Computed values

compound  symmetry  case  functional  remark  result
rutile magnesium fluoride  P4_2/mnm  substitutional silicon on the fluorine site (Si_F)  r²SCAN with HSE06 band edges  an unsure finite-size correction; such peaks were too low in GaN  peak emission energy Eem for hole capture at charge +2 (if radiative) 2.51 eV
free-standing SnO2(101) thin film (rutile, P42/mnm, 6 cation layers)  -  surface loading of 1 NH3 for every 27 Å² of each face  LDA on r²SCAN+rVV10 geometries  not checked against measurements; sensitive to the arrangement of H  absolute difference in E_vac between the top and bottom surfaces 0.00 eV
O vacancy in the interface region of SiO2 on Si(001), model 2  -  0.3 Å into the amorphous SiO2 from interface 1, total charge 0, reaction: Si-Si + H2O → Si-OH + H-Si  r²SCAN+rVV10  one path at one site in one model; the bonds that change differ from those named; not checked against measurements  ΔEIS vs. neutral site + H2O(g) -0.70 eV; ETS relative to neutral site + H2O(g) -0.48 eV; FS energy referenced to the separated reactants, neutral site and gas-phase H2O -2.28 eV
Al5W  P6_322  tungsten monovacancy (V_W)  r²SCAN + dilute-defect thermodynamics  this method missed its lab check on diffusion in compounds  effective defect formation energy E_f,eff from the local Arrhenius slope of concentration at 300 °C, stoichiometric compound 2.05 eV; Arrhenius formation energy at 300 °C in Al-rich material (0.2 at.% excess Al) 0.83 eV; Arrhenius formation energy at 300 °C in W-rich material (0.2 at.% excess W) 3.55 eV
amorphous gallium-zinc oxide (2:1 Ga:Zn)  -  Ga atom (with a share of the trapped electrons; neighbours O at 1.89 and 1.90 Å; H at 1.58 Å; nearest metal Ga at 2.40 Å; 1.3 Å from the defect) at an O vacancy holding one H (charge -1; as H on metal; the missing O was bonded to 2 Ga and 1 Zn; nearest metals Ga at 1.3 Å, Ga at 2.0 Å, Zn at 2.1 Å, Ga at 3.1 Å and Ga at 3.3 Å)  r²SCAN ΔSCF  not checked against measurements; a learned potential made the glass; metals trap two of the electrons, and in HSE06 such forms are almost never as stable as charge +1; without the cell's charged background, about 0.2 eV higher per unit of positive charge  Ga 2p XPS binding energy shift vs. the mean over Ga atoms in the defect-free film -0.35 eV
bare Si(100) in the p(2×2) buckled-dimer reconstruction  -  C atom (bonded to H, O and 2 C) of intact adsorbed AlMe2(OiPr), adsorbed at a surface density of 0.85 × 10¹⁴ per cm²  r²SCAN ΔSCF on r²SCAN+rVV10 geometries  its lab check passed, but had no case like this; at best metastable, as a reacted form is lower; less sure, as electrons probably drifted into a level that the hole pulls down  C 1s BE (vs. E_vac of the adsorbate-free surface, one-point calibration to experiment) 291.83 eV
low-density a-InGaZnO4 (ρ = 4.75 g/cm³)  -  Zn atom (bonded to 3 O; 3.90 Å from the defect) at an O vacancy holding one H (charge -1; as H on metal; the missing O was bonded to 2 In and 1 Ga; nearest metals Ga at 1.8 Å, In at 2.2 Å, Zn at 2.7 Å, Ga at 3.0 Å and In at 3.2 Å)  LAK on r²SCAN geometries  such values missed their lab check; a learned potential made the glass; it may ionize in a larger cell; metals trap two of the electrons, and in HSE06 such forms are almost never as stable as charge +1  ⁶⁷Zn quadrupolar coupling constant C_Q 50.1 MHz
amorphous gallium-zinc oxide (1:1 Ga:Zn)  -  O atom (bonded to 2 Ga and 2 Zn at 1.87 to 2.12 Å), no defects, quench #1  r²SCAN with semicore states  such values missed their lab check; a learned potential made the glass  C_Q(¹⁷O) -3.49 MHz
amorphous InGaZnO_x (In/Ga/Zn molar ratio 2/1/2)  -  In atom (bonded to 5 O; to 6 O without the defect; 3.15 Å from the defect) at interstitial H (charge -1; as a hydroxyl; nearest metals Zn at 2.4 Å, Zn at 2.4 Å, Zn at 2.6 Å, In at 2.9 Å and In at 3.0 Å)  HSE06 on r²SCAN geometries  such values missed their lab check, which had only other elements; a learned potential made the glass; it may ionize in a larger cell; metals trap two of the electrons, and in HSE06 such forms are almost never as stable as charge +1; includes a lasting rearrangement of the glass  C_Q (e²qQ/h) of ¹¹⁵In 257 MHz
CH2C(CH)CH2* dissociation to CH2C(CH)CH* + H* over the Ru/Si-terminated CsCl-type RuSi(110) slab  -  -  harmonic transition-state theory on r²SCAN+rVV10//rev-vdW-DF2  the same calculation in rev-vdW-DF2 missed its lab check on barriers  log₁₀ of the forward rate constant kf (s⁻¹) at 200 °C 6.0; log₁₀ of the forward rate constant kf (s⁻¹) at 300 °C 7.2; log₁₀ of the forward rate constant kf (s⁻¹) at 400 °C 8.0; log10 of the backward rate constant in site⁻¹ s⁻¹ at 300 °C and unit coverages 9.1
silver (Ag)  Fm-3m  substitutional Sn on the Ag site at the (111) intrinsic stacking fault  r²SCAN (VASP)  -  relaxation volume far from the fault 6.1 Å3
Ca and Zr co-doped wurtzite AlN (16.7% and 16.7% of cation sites, respectively)  -  film orientation (0001), -1% biaxial strain, single quasi-random Al32Ca8Zr8N48 supercell, mono-domain  LDA  not checked against measurements  elastic constant C11 270 GPa; elastic constant C12 141 GPa; elastic constant C13 126 GPa; elastic constant C33 227 GPa; elastic constant C44 71 GPa
the gas-phase dissociative electron attachment e⁻ + C2H5F → C2H5⁻ + F  -  parent molecule: fluoroethane  PBE0-D3(BJ)//ωB97X-D3(BJ)  not checked against measurements  thermodynamic threshold energy at 0 K 5.08 eV
surface reaction Ta(NH2)(a) → Ta(NH)(a) + H(a) on the N termination of ε-TaN(10-11)  -  -  optB88-vdW//rev-vdW-DF2  this method puts whole depositions too far uphill  reaction energy at infinite separation of the adsorbed species -1.05 eV
a-Si3N4 surface bearing 4.3 NH2 groups and 4.3 NH groups per nm²  -  reaction Ru(tmm)(CO)3 → Ru(tmm)(CO)2* + CO (Ru(tmm)(CO)3 = tricarbonyl(trimethylenemethane)ruthenium) at a full inhibitor layer of benzotriazole (bound by benzotriazole + NH2* → C6H4N3* + NH3; 3.4 per nm²), less one molecule per cell,, at a gas pressure of 10 Pa, in a 1.16 nm² simulation cell  transition-state theory on rev-vdW-DF2//r²SCAN+rVV10  not checked against measurements; an unconfirmed saddle; its edge-sharing tetrahedra may be unusually reactive; one patch of a glass that a learned potential made; the slab has a lower form; with estimated vibrations  Arrhenius activation energy for reaction from the adsorbed state (250 °C) 1.91 eV; log10 k_fwd (k_fwd in s⁻¹, adsorbed reactant) at 250 °C -5.0; log10 of the reverse rate constant in s⁻¹ at 250 °C 6.2; log10 of the reaction probability per surface collision at 250 °C -17.8
GaAs  F-43m  interstitial He at the intrinsic stacking fault on (111), charge 0, relative to its lowest site in the bulk  HSE06 on r²SCAN geometries (VASP)  not checked against measurements  site energy E_site for a position adjacent to 3 Ga and 3 As, offset 1.8 Å from the middle of the fault toward the anion-polar face -0.194 eV
amorphous indium-gallium oxide (3:1 In:Ga)  -  In atom (bonded to 5 O; to 6 O without the defect; 2.97 Å from the defect) at an O vacancy (charge +2; the missing O was bonded to 4 In; nearest metals In at 2.0 Å, In at 2.2 Å, In at 2.3 Å, In at 3.0 Å and Ga at 3.2 Å)  r²SCAN  such values missed their lab check, which had only other elements; a learned potential made the glass  C_Q (e²qQ/h) of ¹¹⁵In 324 MHz; EFG asymmetry parameter η 0.84
rutile cell of 8 TiO2 formula units with 2 Ti replaced with Al and 1 O atom removed  -  one SQS supercell relaxed to zero stress, Cm symmetry  HSE06 on r²SCAN+rVV10 geometries  not checked against measurements  calculated bandgap 3.83 eV
O-deficient, Be-doped monoclinic ZrO2 (P21/c), 3.12% of cation sites holding Be and 1.56% of O sites empty for charge neutrality  -  cell and ions relaxed to zero stress, single Zr31BeO63 SQS cell  r²SCAN  not checked against measurements  energy referenced to the polar Pca21 structure -56.8 meV per formula unit
oxygen vacancy near the a-HfO2/a-InGaZnO4 interface  -  0.1 Å into the amorphous InGaZnO4 from interface 2, total charge +1, reaction: H in the O vacancy → the vacancy + H on a nearby anion  r²SCAN + transition-state theory with a kT/h prefactor  one path at one site in one model; an end point may not be fully relaxed; not checked against measurements  base-10 logarithm of the zero-point-corrected forward rate in s⁻¹ at 125 °C -2.7; base-10 logarithm of the zero-point-corrected forward rate in s⁻¹ at 400 °C 3.9
the Σ21 (4-21)[11-2] symmetric tilt grain boundary in CsCl-type RuAl  -  -  RPBE  not checked against measurements  work of separation per unit area 3.19 J m⁻²
dissociation of adsorbed Mo(CH2CHCHCH2) into adsorbed Mo(CH2CHCCH2) and H on Mo(110)  -  -  RPBE//rev-vdW-DF2  -  activation energy from the adsorbed reactant 0.88 eV
an isolated pair of neutral Kr and Bi atoms  -  lowest electronic state found, spin-unrestricted  scalar-relativistic r²SCAN  -  ⟨S²⟩ at 2.4 Å 0.75; ⟨S²⟩ at 2.6 Å 3.75; ⟨S²⟩ at 2.8 Å 3.75; ⟨S²⟩ at 3 Å 3.75; ⟨S²⟩ at 3.25 Å 3.75; ⟨S²⟩ at 3.5 Å 3.75
amorphous MoO3, OH coverage 4.1 nm⁻² (native MoOx model)  -  reaction MoO2Br2 → MoO2Br* + Br*, at a gas pressure of 10 Pa, in a 1.46 nm² simulation cell  transition-state theory on optB88-vdW//r²SCAN+rVV10  r2SCAN+rVV10 missed its lab check on sticking probabilities; from a constrained structure, not a true saddle; one patch of a glass that a learned potential made; the product can fall back, so it assumes a further step that takes 1 s; with estimated vibrations  log10 of the site-normalized net reaction rate in s⁻¹ at 150 °C, with competing channels neglected -7.2; log10 of the site-normalized net reaction rate in s⁻¹ at 250 °C, with competing channels neglected -8.6; log10 of the site-normalized net reaction rate in s⁻¹ at 350 °C, with competing channels neglected -9.4; log10 of the site-normalized net reaction rate in s⁻¹ at 450 °C, with competing channels neglected -10.1
reaction Ru(cymene)(chd)* → Ru(chd)* + cymene* on Ru(10-15)  -  chd: 1,3-cyclohexadiene, cymene: p-cymene  harmonic transition-state theory on optB88-vdW//rev-vdW-DF2  the same calculation in rev-vdW-DF2 missed its lab check on barriers; the barrier may be far too high, as the path may not begin at the reactant's lowest pose  log₁₀ of the forward rate constant kf (s⁻¹) at 200 °C 2.3; log₁₀ of the forward rate constant kf (s⁻¹) at 300 °C 4.1; log₁₀ of the forward rate constant kf (s⁻¹) at 400 °C 5.4; log10 of the backward rate constant in site⁻¹ s⁻¹ at 300 °C and unit coverages -0.7; log10 of the fraction of gas-phase collisions with the surface that lead to reaction at 300 °C 0.0
aqueous-phase complexation reaction Ti(OH)4(H2O)2 + C2H4O3 ⇌ Ti(C2H3O3)(OH)3(H2O) + 2 H2O  -  ligand, in any protonation state: glycolate  ωB97M-V/SMD//B3LYP-D4 with 12 explicit outer waters plus a DLPNO-CCSD(T) correction found without them  not checked against measurements, and ωB97M-V/SMD's mean absolute error on binding constants is 1.8 log units  log Keq at 25 °C 12.7
amorphous In-Ga-Zn oxide (In:Ga:Zn = 1:1:4)  -  O atom (bonded to 1 In and 2 Zn; to 1 In and 3 Zn without the defect; 2.44 Å from the defect) at an O vacancy (charge 0; the missing O was bonded to 1 Ga and 3 Zn; nearest metals Zn at 1.5 Å, Ga at 1.6 Å, Zn at 2.2 Å, Zn at 2.6 Å and Zn at 2.8 Å)  LAK on r²SCAN geometries  such values missed their lab check; a learned potential made the glass; includes a lasting rearrangement of the glass; the sign means little, as η is near 1  C_Q(¹⁷O) 4.32 MHz
an adlayer of CO on W(110)  -  1.14 nm² cell  RPBE//rev-vdW-DF2  a forced packing, past saturation; lies above a mixture of thinner and denser layers in rev-vdW-DF2  mean adsorption energy per adsorbate at 15.8 per nm² (negative values mean binding) -0.70 eV
Pca2₁ ZrO2 with 9.38% Ba on cation sites, compensated by vacancies on 4.69% of O sites  -  cell and ions relaxed to zero stress, single Zr29Ba3O61 SQS cell  r²SCAN+rVV10  the polar phase is strongly distorted  one third of the trace of the static dielectric tensor at fixed strain 28.2; static relative permittivity εr along the long axis a at constant strain 25.3; strain-clamped static dielectric constant εbb 27.3; low-frequency dielectric constant along [001], the polar axis, at constant strain 32.1
bare Cu(111) versus amorphous HfO2 with 6.7 OH per nm²  -  initial uptake of methoxo(methyl)bis(methylcyclopentadienyl)hafnium after the inhibitor butanethiol (100 Pa; a full layer wherever it stays), precursor at 10 Pa  transition-state theory on optB88-vdW//r²SCAN+rVV10 (no better than guessing on published processes)  r2SCAN+rVV10 missed its lab check on sticking probabilities; first steps on ideal surfaces, not a film's selectivity; one patch of a glass that a learned potential made; the limits are for a further step that takes 1 s or no time; this approach missed its lab check on selectivity; uptake on Cu(111) is rough; uptake on HfO2 is rough  lower bound on the base-10 logarithm of the uptake rate on Cu(111) relative to HfO2 at 150 °C -24.0; lower bound on the base-10 logarithm of the uptake rate on Cu(111) relative to HfO2 at 250 °C -21.4; upper bound of log_10(r_Cu(111)/r_HfO2), r = uptake rate, at 150 °C -8.2; upper bound of log_10(r_Cu(111)/r_HfO2), r = uptake rate, at 250 °C -6.4
amorphous HfO2 with 6.7 OH per nm²  -  bis(cyclopentadienyl)dimethylhafnium adsorbed on a full inhibitor layer of acetic acid (bound by AcOH + OH* → C2H3O2* + H2O; 6.7 per nm²), less one molecule per cell,, 1.19 nm² cell, gas at 10 Pa  transition-state theory on r²SCAN+rVV10  not checked against measurements; one patch of a glass that a learned potential made; with estimated vibrations  log10 θ_mol,eq (fractional, non-reactive) at 250 °C -7.7
SeEt2 adsorbed on bare Cu(111)  -  associative (non-dissociative) adsorption at 1.14 nm⁻²  vdW-DF2  -  min. d(Se–Cu), adsorbate Se to surface Cu 2.68 angstrom